Computed values

- Al5B2P5As2 in Imm2: MACE-MPA-0 (machine-learned potential) G_VRH 39.85 GPa, Hill-averaged Young's modulus 104.4 GPa, Poisson's ratio ν_H in the Hill approximation 0.310, empirical Vickers hardness estimate 6.017 GPa, longitudinal sound speed in the polycrystalline material 7.052 km/s, speed of sound (shear waves, polycrystal) 3.699 km/s
- C6H18N8O6S2 in P-1: MACE-MPA-0+D3(BJ) (machine-learned potential) G_VRH 6.48 GPa, Hill-averaged Young's modulus 17.25 GPa, Poisson's ratio ν_H in the Hill approximation 0.332
- antifluorite Li2Se: LDA G_VRH 28.54 GPa, Hill-averaged Young's modulus 68.37 GPa, elastic constant C11 74.87 GPa, elastic constant C12 19.16 GPa, elastic constant C44 29.00 GPa
- ZnIn2GeN4 in I-42m: GGA-PBEsol G_VRH 69.03 GPa, Hill-averaged Young's modulus 180.2 GPa, elastic constant C11 207.4 GPa, elastic constant C12 123.8 GPa, elastic constant C13 129.3 GPa
- RbRuS2 in C2/c: PET-OMat-S (machine-learned potential) G_VRH 11.52 GPa, Hill-averaged Young's modulus 29.45 GPa, Poisson's ratio ν_H in the Hill approximation 0.278, longitudinal sound speed in the polycrystalline material 3.149 km/s, speed of sound (shear waves, polycrystal) 1.745 km/s, Debye characteristic temperature from elastic data 191.7 K
- BaGd2Se3 in P-3m1: PET-OMat-S (machine-learned potential) (remark: not the ground state) G_VRH 29.32 GPa, Hill-averaged Young's modulus 74.18 GPa, elastic constant C11 88.74 GPa, elastic constant C12 26.32 GPa, elastic constant C13 40.52 GPa, elastic constant C33 81.54 GPa
- BaGe3S4 in Cmmm: PET-OMat-S (machine-learned potential) G_VRH 31.48 GPa, Hill-averaged Young's modulus 79.81 GPa, Poisson's ratio ν_H in the Hill approximation 0.268, longitudinal sound speed in the polycrystalline material 4.836 km/s, speed of sound (shear waves, polycrystal) 2.724 km/s, Debye characteristic temperature from elastic data 314.3 K
- Cd6Cu in R-3, on the lattice of Ag6Cu: PET-MAD-S 1.6 (machine-learned potential) G_VRH 18.91 GPa, Hill-averaged Young's modulus 54.25 GPa, elastic constant C11 170.2 GPa, elastic constant C12 125.6 GPa, elastic constant C13 119.2 GPa, elastic constant C33 174.9 GPa
- TaW2Cu in Fm-3m: EAM (force field) G_VRH 100.8 GPa, Hill-averaged Young's modulus 263.6 GPa, elastic constant C11 335.2 GPa, elastic constant C12 173.9 GPa, elastic constant C44 117.1 GPa, Poisson's ratio ν_H in the Hill approximation 0.307
- La4AsSe2S in Fmmm: SevenNet-l3i5 (machine-learned potential) G_VRH 29.84 GPa, Hill-averaged Young's modulus 78.58 GPa, Poisson's ratio ν_H in the Hill approximation 0.317, longitudinal sound speed in the polycrystalline material 4.265 km/s, speed of sound (shear waves, polycrystal) 2.209 km/s, Debye characteristic temperature from elastic data 242.9 K
- RuCuCo in P3m1: PET-OMat-S (machine-learned potential) G_VRH 89.39 GPa, Hill-averaged Young's modulus 231.1 GPa, elastic constant C11 339.4 GPa, elastic constant C12 138.0 GPa, elastic constant C13 102.2 GPa, elastic constant C33 312.9 GPa
- Sr4SeTe3 in Cmmm, on the lattice of Ca4SeTe3: r²SCAN G_VRH 31.67 GPa, Hill-averaged Young's modulus 82.07 GPa, Poisson's ratio ν_H in the Hill approximation 0.296, longitudinal sound speed in the polycrystalline material 4.480 km/s, speed of sound (shear waves, polycrystal) 2.413 km/s
- AuPb in P63/mmc, on the lattice of AuSn: PET-OMat-S (machine-learned potential) G_VRH 13.12 GPa, Hill-averaged Young's modulus 37.53 GPa, elastic constant C11 98.87 GPa, elastic constant C12 87.58 GPa, elastic constant C13 81.86 GPa, elastic constant C33 107.3 GPa
- Mg2Ge2P3As in C2: PET-MAD-S 1.6 (machine-learned potential) G_VRH 30.96 GPa, Hill-averaged Young's modulus 79.89 GPa, Poisson's ratio ν_H in the Hill approximation 0.290, longitudinal sound speed in the polycrystalline material 5.639 km/s, speed of sound (shear waves, polycrystal) 3.066 km/s, Debye characteristic temperature from elastic data 359.2 K
- Fe4Ni5Pt in Amm2: PET-OMat-S (machine-learned potential) G_VRH 83.20 GPa, Hill-averaged Young's modulus 215.5 GPa, Poisson's ratio ν_H in the Hill approximation 0.295, longitudinal sound speed in the polycrystalline material 5.317 km/s, speed of sound (shear waves, polycrystal) 2.866 km/s, Debye characteristic temperature from elastic data 419.9 K
- Cs4CdIn2Cl12 in R-3m: PET-OMAD-S (machine-learned potential) G_VRH 9.34 GPa, Hill-averaged Young's modulus 23.75 GPa, elastic constant C11 35.26 GPa, elastic constant C12 11.67 GPa, elastic constant C13 9.53 GPa, elastic constant C33 25.92 GPa